formula; space group; system; method; remark; result
intermetallic Ni₂AgIn₂; -; (112̄0)-oriented film, thickness ≈ 9 Å, Pd substituted for the outermost Ag; hybrid DFT (HSE06); -; computed band gap 0.00 eV
orthorhombic cuprous oxide(100) surface; Cmcm; 5.5 Å thick film; vdW-DF3-opt2; doubtful: it includes the strain energy of another functional's geometry; surface energy 1.07 J/m2
monoclinic titanium tantalum oxide (TiTaO₄); P2/c; (001) surface plane, 5.0 Å thick film; DFT (r2SCAN); -; surface energy 1.30 J/m2
Ir4Ni5; I4/mmm; -; hybrid DFT (HSE06); -; density of states within about 0.2 eV of the Fermi level 0.901 states/eV per atom
SnGeSi4; I-4m2; neutral Si vacancy (next to 2 Ge and 2 Si), 30-atom cell, from the pure elements; DFT-PBEsol; -; formation energy 2.83 eV
Ti2NbAl3; P-3m1; (11-20) surface, 6.8 Å film; DFT (r2SCAN); -; work function 4.38 eV
orthorhombic intermetallic LiCuAg₃Zn₄; Imm2; -; DFT (LDA); doubtful: it includes the strain energy of another functional's geometry; energy of mixing from LiAg4Zn4 and LiCu4Zn4 in the I4/mmm structure 17.38 meV/atom
VCo2Ga3; P4/mmm; Si substituting for Ga (13-fold site), 1 in 12; DFT-PBEsol; -; "density of states within about 0.4 eV of the Fermi level 0.680 states/eV per atom; spin polarisation near the Fermi level 3.20 %; net spin moment of the cell 0.972 μB; largest spin moment on one atom 0.156 μB"
triclinic intermetallic NiAu₅In₄; P1̄; indium-site gallium (next to 4 Au and 2 Ni), substitution level 1/12; SOGGA; doubtful: it includes the strain energy of another functional's geometry; substitution energy 0.03 eV
monoclinic intermetallic Nb₅Sn; C2/m; tin-site antimony, substitution level 1/4; PET-OMat-S (machine-learned potential); -; substitution energy -0.11 eV
tetragonal thorium nickel silicide (ThNiSi); I4₁md; (110) surface plane, 10.0 Å thick film; DFT (LDA); -; density of states within about 0.2 eV of the Fermi level 0.981 states/eV per atom
tetragonal CrTiCN; P4mm; -; DFT (r2SCAN); doubtful; "elastic constant C44 163.8 GPa; Poisson's ratio (Hill average) 0.213; longitudinal speed of sound in a polycrystal 9.448 km/s; transverse speed of sound in a polycrystal 5.707 km/s; elastic Debye temperature 889.9 K"
tetragonal intermetallic Be₁₂Nb₁₇V; P4/m; -; DFT-PBEsol; -; density of states within about 0.4 eV of the Fermi level 0.915 states/eV per atom
hexagonal sodium beryllium phosphide (NaBeP); P6₃/mmc; (112̄0) surface plane, 9.2 Å thick film; hybrid DFT (HSE06); -; electron affinity 2.69 eV
orthorhombic indium rhodium oxide (InRhO₃); Pnma; (001) surface plane, 10.5 Å thick film; DFT (r2SCAN); -; electron affinity 4.30 eV
La2Zn4InGa3; P-4m2; neutral N interstitial, 30-atom cell; HSEsol; -; density of states within about 0.4 eV of the Fermi level 0.249 states/eV per atom